DD-r2SCAN gives a cobalt-on-yttrium substitution in cubic yttrium oxide (in its lowest form at each charge) (remark: the supercell may bias an open shell's anisotropy; not checked against measurements) a rate of change of the formation energy with equibiaxial tensile strain in (001), charge -1, Fermi level at the top of the valence band of 57 meV/%, a strain sensitivity of the defect formation energy under [110] uniaxial tensile stress, signed minimum over orientations (q = -1, Fermi level at VBM) of 7 meV/% and an upper limit over orientations of the formation energy vs. tensile strain slope, uniaxial stress along [110], charge -1, Fermi energy at the valence band edge of 39 meV/%.

r2SCAN with HSE06 band edges gives interstitial Ag in Dy2O3 in Ia-3 (in the growth that favours it most, with chemical potentials relative to the elements of 0 eV for Ag) (remark: a lower state may be missing; the guest may have taken a host atom's site; the guest's 4f shell is frozen; not checked against measurements) a formation energy (charge -1, Fermi level at VBM) of 9.01 eV.

PBEsol on HSE06 geometries predicts that a defect pair of a silicon-on-aluminum substitution and a titanium-on-aluminum substitution in wurtzite aluminum nitride in P63mc (charge -1, spin 3/2, about C1 symmetry, nucleus: N with 4 Al at 1.85 to 1.91 Å, 3.51 Å from the atom with the most spin) has an a_iso(¹⁴N) of 14.3 MHz, a dipolar hyperfine coupling T of ¹⁴N (A∥ = A_iso + 2T) of 0.79 MHz, a ¹⁴N quadrupole coupling constant e²qQ/h of -0.11 MHz and an atomic spin population (Voronoi partitioning) of 0.075 electrons.

rev-vdW-DF2 gives the band of the rock of CH3 bonded to C (mixed with the skeletal bend at N bonded to two C and Hf; skeletal bend at Hf bonded to Ge and three N; the 3rd highest in wavenumber of 3 such; 2 modes per cell) at the reacting site after the step Ge-H* + Hf(NEtMe)4 → Ge-Hf(NEtMe)3* + HNEtMe on 2×1-reconstructed (100) face of germanium with one hydrogen atom chemisorbed on every dimer atom (1.3 nm² cell) (remark: the product may have lower forms) an intensity-weighted harmonic frequency ΣI_iω_i/ΣI_i of 432 cm-1.

r2SCAN+rVV10//rev-vdW-DF2 predicts that Ta(CH3O)4(NH)* → Ta(CH3O)3(NH)* + CH3O* on the N-terminated ε-TaN(10-11) surface (remark: this method puts whole depositions too far uphill) has a ΔE of reaction with adsorbates at infinite separation of -1.18 eV.

PBEsol on HSE06 geometries gives an O vacancy with added S (charge +6; 2.8 Å into the amorphous InGaZnO4 from the interface; nearest its centre are S at 0.0 Å, O at 1.5 Å and O at 1.5 Å) in a stack of amorphous SiO2 film on amorphous InGaZnO4 (remark: atoms' shifts narrowly missed their lab check; one small model of the interface; includes a wider rearrangement of the stack; an unsure alignment; atoms move off their sites; the passivant doesn't stay bonded at the defect) an initial-state shift in the 1s binding energy of one oxygen atom caused by the defect centered 3.3 Å away of 0.51 eV, an initial-state shift in the 3d binding energy of one indium atom caused by the defect centered 3.4 Å away of 0.92 eV, an initial-state shift in the 3d binding energy of one indium atom caused by the defect centered 3.5 Å away of 1.06 eV, an initial-state shift in the 2p binding energy of one zinc atom caused by the defect centered 3.5 Å away of 0.98 eV, an initial-state shift in the 1s binding energy of one oxygen atom caused by the defect centered 3.7 Å away of 0.92 eV and an initial-state shift in the 1s binding energy of one oxygen atom caused by the defect centered 3.8 Å away of 1.67 eV.

RPBE on r2SCAN geometries gives the recoil ejection of Br from the surface of hydroxylated monoclinic HfO2(001), with 7.6 bridging OH per nm², then modified (OH replaced by Br: 3.8 per nm²) (kick along the outward normal to the Br atom, which has 2 Br-Hf bonds to the surface and lies 0.87 Å below the highest atom, 1.06 nm² cell at 0 K) (remark: not checked against measurements) an unrelaxed binding energy of Br (cost of removal as a neutral atom, all atoms fixed) of 4.81 eV.

r2SCAN gives an O atom (neighbours Ga at 1.85 Å (which has 4 O), Zn at 1.89 Å (4 O), Zn at 1.98 Å (4 O), Ga at 2.17 Å (5 O); 2.5 Å from the defect) at interstitial H (charge -1; as H on metal; nearest metals Ga at 1.6 Å, Zn at 2.2 Å, Ga at 2.5 Å, Zn at 2.9 Å and Zn at 3.0 Å) in amorphous gallium-zinc oxide (1:1 Ga:Zn) (remark: such values missed their lab check; a learned potential made the glass; usually not the lowest form at this charge) a ¹⁷O quadrupolar coupling constant C_Q of -2.11 MHz and an asymmetry parameter η of the electric field gradient tensor of 0.63.

harmonic transition-state theory on optB88-vdW//rev-vdW-DF2 predicts that the reaction Ru(C2H5)Cp(CO)* → Ru(C2H5)(Cp)* + CO* on Ru(10-15) (remark: the same calculation in rev-vdW-DF2 missed its lab check on barriers; an adsorbate's ring lies on the surface, and has nearly left its metal) has a log10(k_f/s⁻¹) at 200 °C of 12.0, a log10(k_f/s⁻¹) at 300 °C of 12.2, a log10(k_f/s⁻¹) at 400 °C of 12.3 and a log10 of the site-normalized backward rate constant in s⁻¹ at unit coverages, 300 °C of 11.7.

r2SCAN+rVV10 gives a surface Si atom (bonded to 3 O, and to Cl of the adsorbate; 0.6 Å below the adsorbate-free surface's top heavy atom) beside the adsorbed product of the step HfCl4 → HfCl3* + Cl* on bare alpha-quartz SiO2 (0001) with a siloxane (Si–O–Si) bridged termination (coverage 0.70 per nm²) (remark: the product may have lower forms) a minimum bond distance r_min(Si–O) of 1.61 angstrom, a distance from Si to its farthest bonded O neighbor of 1.63 angstrom and a surface–adsorbate Si–Cl bond length of 2.03 angstrom.

RPBE at r2SCAN's lattice gives a defect pair of an aluminum-on-zinc substitution and a zinc monovacancy in wurtzite zinc oxide in P63mc (charge -1, C1 symmetry, local vibrational mode: the 2nd highest of 7 found about its light atoms, mainly a stretch of O-Al) (remark: its lab check passed, but had no case like this; the defect has a further local mode, which wasn't calculated) a ν_harm of 680 cm-1.

ωB97X-D3(BJ) gives gaseous V(tBu)Cl3⁻ (triplet, rearranged, anion of: (tert-butyl)trichlorovanadium) a zero-point vibrational energy of 3.374 eV.

RPBE//rev-vdW-DF2 gives the reaction Al(CH3)(Cp)* → Al(CH3)* + (Cp)* on Al/Cu-terminated θ-CuAl2(101) (remark: this method puts whole depositions too far uphill) a ΔE of reaction with adsorbates at infinite separation of -0.13 eV.

LAK on r2SCAN geometries gives InAlP2 (P-4m2) with C on 6.25% of the In sites (6.8×10²⁰ cm⁻³) (ordered alloy, periodic array of neutral dopants, at the undoped r2SCAN lattice, site symmetry m, no spin-orbit coupling) (remark: not checked against measurements; another form is close in energy, and other methods may prefer it) a doping-induced shift of the lowest sublevel of the split E_c (minority spin, ↓) of -0.671 eV, a spectral weight of the lowest component of the split conduction band minimum in the minority-spin channel of 8 %, an energy shift on doping of the second-lowest component of the split conduction band minimum in the minority-spin channel of 0.044 eV, a 2nd-lowest E_c sublevel spectral weight (minority spin) of 48 %, a third-lowest conduction band edge sublevel shift on doping (minority spin) of 0.188 eV and a minority-spin spectral weight of the third-lowest level of the split bottom of the conduction band of 18 %.

LAK on r2SCAN geometries predicts that an O atom (bonded to 1 In and 3 Zn; 3.39 Å from the defect) at an O vacancy holding one H (charge +1; as H on metal; the missing O was bonded to 1 Ga and 3 Zn; nearest metals Ga at 1.7 Å, Zn at 2.0 Å, Zn at 2.1 Å, Zn at 2.6 Å and Zn at 3.4 Å) in amorphous indium gallium zinc oxide with an atomic ratio of In:Ga:Zn = 1:3:6 (remark: such values missed their lab check; a learned potential made the glass) has a ¹⁷O quadrupolar coupling constant C_Q of 0.84 MHz.

r2SCAN ΔSCF on r2SCAN+rVV10 geometries gives an Al atom (bonded to 3 C, and to O of the surface) of intact adsorbed AlEt3 on hydroxylated (-111) face of monoclinic-phase ZrO2 bearing 4.5 bridging OH groups per square nanometer (coverage 0.75 per nm²) (remark: not checked against measurements; a bond of the surface opens) an Al 2p3/2 binding energy shift with respect to Al bound to 3 C in gas-phase triethylaluminum of -2.25 eV, an initial-state part of the Al 2p3/2 shift (relative to Al bonded to 3 C in gaseous AlEt3) of -0.98 eV and a final-state (screening) part of the Al 2p3/2 shift (relative to Al bonded to 3 C in gaseous AlEt3) of -1.27 eV.